Computed values

Crystal	Space group	System	Functional	Remark	Result
trigonal Pt2In3	P-3m1	-	SCAN+rVV10	-	N(E) within ~0.4 eV of E_F 0.221 states/eV per atom
orthorhombic W2TiMoS8	Pmm2	-	r2SCAN+D3(BJ)	-	N(E) within ~0.4 eV of E_F 0.248 states/eV per atom
tetragonal CaMg6Y	P4/mmm	Li atom occupying a Mg lattice site (site 1 of 2), 1 in 24	DFT-HSE06	-	N(E) within ~0.4 eV of E_F 0.551 states/eV per atom
SrTaIr	P4/nmm	-	DFT (LDA)	-	N(E) within ~0.4 eV of E_F 0.761 states/eV per atom
orthorhombic FrGaP	Immm	Si atom occupying a P lattice site, 25% Si	HSE12	-	N(E) within ~0.4 eV of E_F 0.216 states/eV per atom
orthorhombic Zn2VO4	Imma	Li atom occupying a Zn lattice site (4-fold site), 1 in 8	DFT-PBEsol	doubtful: the moment doesn't fit the electron count, so bands are partly filled on this k-mesh	N(E) within ~0.4 eV of E_F 0.322 states/eV per atom; DOS spin polarization near E_F 41.33 %; net μ_spin per cell 2.36 Bohr magnetons; highest spin moment of any atom 0.619 Bohr magnetons
monoclinic Ti3MoCo2SiGe2	Pm	-	DFT-PBEsol	-	N(E) within ~0.4 eV of E_F 0.602 states/eV per atom
Sr2Ca3Pd2	P-1	-	SOGGA11	-	N(E) within ~0.4 eV of E_F 0.588 states/eV per atom
orthorhombic TiMo5IrAg	Pmm2	Au atom occupying an Ag lattice site, 1 in 4	DFT-PBEsol	-	N(E) within ~0.4 eV of E_F 0.992 states/eV per atom
SrAu10Zn2	P-1	neutral Au vacancy (site 3 of 6), 26-atom cell	DFT-HSE06	-	N(E) within ~0.4 eV of E_F 0.256 states/eV per atom
V7Zn	R-3m	neutral V vacancy (next to 7 V and 1 Zn), 32-atom cell	DFT-PBEsol	-	N(E) within ~0.4 eV of E_F 1.233 states/eV per atom
tetragonal NbMoRu6	P4/mmm	Zr atom occupying a Nb lattice site, 1 in 4	DFT-HSE06	-	N(E) within ~0.4 eV of E_F 0.836 states/eV per atom
NbPtS2Se2	Cm	-	rev-vdW-DF2	doubtful: it relaxed to a cell whose proportions differ from the given one's by over 8%	N(E) within ~0.4 eV of E_F 0.498 states/eV per atom
Co3Ni2O8	C2/m	-	vdW-DF	-	N(E) within ~0.4 eV of E_F 0.594 states/eV per atom; DOS spin polarization near E_F -4.18 %; highest spin moment of any atom 1.179 Bohr magnetons
hexagonal Sr5Al6	P-6m2	Ba atom occupying a Sr lattice site (14-fold site), 1 in 20	DFT-r2SCAN	-	N(E) within ~0.4 eV of E_F 0.548 states/eV per atom
tetragonal Ti4Ag3	I4/mmm	Hf atom occupying a Ti lattice site (site 1 of 2), 1 in 20	DFT-r2SCAN	-	N(E) within ~0.4 eV of E_F 0.597 states/eV per atom
IrAlO4	I41md	neutral Ir vacancy, 48-atom cell	r2SCAN+SOC	-	N(E) within ~0.4 eV of E_F 0.445 states/eV per atom
tetragonal ordered Sr0.5Ca0.5NbO3	I-42m	Bi atom occupying a Ca lattice site, 1 in 4	DFT-HSE06	-	N(E) within ~0.4 eV of E_F 0.244 states/eV per atom
rhombohedral Ca2Pd3Si	R-3m	neutral missing Pd atom, 24-atom cell	r2SCAN+SOC	-	N(E) within ~0.4 eV of E_F 0.341 states/eV per atom
tetragonal MoPd9Ag2	P4/mmm	-	DFT-HSE06	-	N(E) within ~0.4 eV of E_F 0.626 states/eV per atom
Ta2Ti6Si5Ge3	Pm	Mo substituting for Ta (next to 3 Ge, 5 Si, 2 Ta and 2 Ti), 1 in 4	DFT-PBEsol	-	N(E) within ~0.4 eV of E_F 0.615 states/eV per atom
tetragonal YPt9Ga2	P4/mmm	neutral missing Pt atom (site 2 of 4), 24-atom cell	DFT-PBEsol	-	N(E) within ~0.4 eV of E_F 0.582 states/eV per atom
tetragonal SrAgAl6	P4/mmm	-	DFT-r2SCAN	-	N(E) within ~0.4 eV of E_F 0.253 states/eV per atom
tetragonal Ta3Ru2Al	P4/mmm	neutral missing Ta atom (next to 4 Al, 4 Ru and 4 Ta), 24-atom cell	r2SCAN+D3(BJ)	-	N(E) within ~0.4 eV of E_F 0.649 states/eV per atom
Ta2PdSe6	C2/m	Nb substituting for Ta, 1 in 6	vdW-DF2	-	N(E) within ~0.4 eV of E_F 0.182 states/eV per atom
Ti2InN MAX phase	-	Ga atom occupying an In lattice site, 1 in 8	DFT-r2SCAN	-	N(E) within ~0.4 eV of E_F 0.494 states/eV per atom
tetragonal W2GaSi3	P4mm	neutral antisite W on the Ga sublattice, 24-atom cell	DFT-r2SCAN	-	N(E) within ~0.4 eV of E_F 0.203 states/eV per atom
Cr2CoB2	P4/mbm	-	r2SCAN+rVV10	-	N(E) within ~0.4 eV of E_F 0.567 states/eV per atom; DOS spin polarization near E_F 41.58 %; highest spin moment of any atom 1.717 Bohr magnetons
trigonal Co3Cu	P3m1	Zn atom occupying a Cu lattice site (site 3 of 3), 16.7% Zn	DFT-r2SCAN	-	N(E) within ~0.4 eV of E_F 0.684 states/eV per atom; DOS spin polarization near E_F -60.86 %; net μ_spin per cell 31.23 Bohr magnetons; highest spin moment of any atom 1.823 Bohr magnetons
cubic TiPdZn2	F-43m	-	HSEsol	-	N(E) within ~0.4 eV of E_F 0.365 states/eV per atom
orthorhombic HfTi2AlN	Cmcm	neutral B at an interstitial site, 30-atom cell	r2SCAN+SOC	-	N(E) within ~0.4 eV of E_F 0.510 states/eV per atom
monoclinic Sn2Si5C	Pm	neutral antisite Sn on the Si sublattice (site 4 of 5), 32-atom cell	DFT-PBEsol	-	N(E) within ~0.4 eV of E_F 0.279 states/eV per atom